Calculated properties

- a-In–Ga–Zn–O with cation ratio In:Ga:Zn = 2:3:1, Ga atom (bonded to 4 O at 1.83 to 1.86 Å), no defects, quench #8: r2SCAN (remark: such values missed their lab check; a learned potential made the glass) ⁷¹Ga quadrupole coupling C_Q (eQV_zz/h) 10.2 MHz, EFG tensor asymmetry 0.55
- a-In–Ga–Zn–O with cation ratio In:Ga:Zn = 1:2:1, Ga atom (bonded to 4 O; 2.90 Å from the defect) at interstitial H (charge -1; as a hydroxyl; nearest metals Ga at 2.4 Å, Ga at 2.4 Å, In at 2.8 Å, Ga at 2.9 Å and Ga at 3.0 Å): HSE06 on r2SCAN geometries (remark: such values missed their lab check; a learned potential made the glass; it may ionize in a larger cell; metals trap two of the electrons, and in HSE06 such forms are almost never as stable as charge +1; includes a lasting rearrangement of the glass) ⁷¹Ga quadrupole coupling C_Q (eQV_zz/h) 22.0 MHz
- amorphous gallium-zinc oxide (2:1 Ga:Zn), Ga atom (bonded to 4 O; 3.28 Å from the defect) at interstitial H (charge -1; as H on metal; nearest metals Zn at 1.7 Å, Zn at 1.7 Å, Ga at 2.5 Å, Ga at 3.1 Å and Ga at 3.3 Å): LAK on r2SCAN geometries (remark: such values missed their lab check; a learned potential made the glass; usually not the lowest form at this charge; includes a lasting rearrangement of the glass) ⁷¹Ga quadrupole coupling C_Q (eQV_zz/h) 5.4 MHz
- amorphous In-Ga oxide (In:Ga = 1:5), Ga atom (bonded to 4 O; 2.66 Å from the defect) at an O vacancy (charge +2; the missing O was bonded to 1 In and 2 Ga; nearest metals In at 1.9 Å, Ga at 2.0 Å, Ga at 2.6 Å, Ga at 2.7 Å and In at 3.3 Å): LAK on r2SCAN geometries (remark: such values missed their lab check; a learned potential made the glass; includes a lasting rearrangement of the glass) ⁷¹Ga quadrupole coupling C_Q (eQV_zz/h) 11.6 MHz
- amorphous In-Ga oxide (In:Ga = 1:2), Ga atom (bonded to 5 O at 1.86 to 2.06 Å), defect-free, quenched sample 6: HSE06 on r2SCAN geometries (remark: such values missed their lab check; a learned potential made the glass) ⁷¹Ga quadrupole coupling C_Q (eQV_zz/h) -7.3 MHz
- non-crystalline Ga2O3, Ga atom (bonded to 4 O; 3.77 Å from the defect) at interstitial H (charge +1; as a hydroxyl; nearest metals Ga at 2.4 Å, Ga at 2.5 Å, Ga at 2.7 Å, Ga at 3.0 Å and Ga at 3.5 Å): r2SCAN (remark: such values missed their lab check; a learned potential made the glass; includes a lasting rearrangement of the glass) ⁷¹Ga quadrupole coupling C_Q (eQV_zz/h) 19.9 MHz, EFG tensor asymmetry 0.85
- a-In–Ga–Zn–O with cation ratio In:Ga:Zn = 1:4:1, Ga atom (bonded to 4 O; 3.26 Å from the defect) at an O vacancy holding one H (charge +1; as H on metal; the missing O was bonded to 1 In, 1 Ga and 2 Zn; nearest metals Zn at 1.9 Å, Zn at 1.9 Å, In at 2.2 Å, Ga at 2.5 Å and Ga at 3.6 Å): HSE06 on r2SCAN geometries (remark: such values missed their lab check; a learned potential made the glass) ⁷¹Ga quadrupole coupling C_Q (eQV_zz/h) -5.8 MHz
- amorphous gallium-zinc oxide (1:1 Ga:Zn), Ga atom (bonded to 5 O; 3.33 Å from the defect) at an O vacancy with one H 2.5 Å away (charge -1; as H on metal; the missing O was bonded to 1 Ga and 2 Zn; the metals nearest to the vacant site are Ga at 1.6 Å, Zn at 1.7 Å, Zn at 2.2 Å, Ga at 2.9 Å and Ga at 3.3 Å): LAK on r2SCAN geometries (remark: such values missed their lab check; a learned potential made the glass; metals trap two of the electrons) ⁷¹Ga quadrupole coupling C_Q (eQV_zz/h) -14.1 MHz
- amorphous In-Ga oxide (In:Ga = 2:1), Ga atom (bonded to 5 O; 3.73 Å from the defect) at interstitial H (charge -1; as a hydroxyl; nearest metals Ga at 2.5 Å, In at 2.6 Å, In at 2.7 Å, Ga at 2.8 Å and In at 3.5 Å): HSE06 on r2SCAN geometries (remark: such values missed their lab check; a learned potential made the glass; it may ionize in a larger cell; metals trap two of the electrons, and in HSE06 such forms are almost never as stable as charge +1; the sign means little, as η is near 1) ⁷¹Ga quadrupole coupling C_Q (eQV_zz/h) -10.5 MHz
- amorphous Ga-Zn oxide (Ga:Zn = 5:1), Ga atom (bonded to 5 O; 3.59 Å from the defect) at an O vacancy (charge 0; the missing O was bonded to 3 Ga; nearest metals Ga at 1.6 Å, Ga at 1.7 Å, Ga at 2.1 Å, Zn at 2.8 Å and Ga at 3.0 Å): HSE06 on r2SCAN geometries (remark: such values missed their lab check; a learned potential made the glass) ⁷¹Ga quadrupole coupling C_Q (eQV_zz/h) 22.6 MHz
- a-In–Ga–Zn–O with cation ratio In:Ga:Zn = 1:3:6, Ga atom (bonded to 4 O; 2.73 Å from the defect) at interstitial H (charge +1; as a hydroxyl; nearest metals Zn at 2.5 Å, Ga at 2.7 Å, In at 2.8 Å, Zn at 3.0 Å and Zn at 3.1 Å): r2SCAN (remark: such values missed their lab check; a learned potential made the glass) ⁷¹Ga quadrupole coupling C_Q (eQV_zz/h) 12.6 MHz, EFG tensor asymmetry 0.30
- a-In–Ga–Zn–O with cation ratio In:Ga:Zn = 3:2:1, Ga atom (bonded to 4 O; 3.53 Å from the defect) at an O vacancy (charge 0; the missing O was bonded to 2 In and 2 Ga; nearest metals Ga at 1.7 Å, Ga at 1.8 Å, In at 2.0 Å, In at 2.4 Å and In at 3.5 Å): r2SCAN (remark: such values missed their lab check; a learned potential made the glass; includes a lasting rearrangement of the glass) ⁷¹Ga quadrupole coupling C_Q (eQV_zz/h) 15.5 MHz, EFG tensor asymmetry 0.16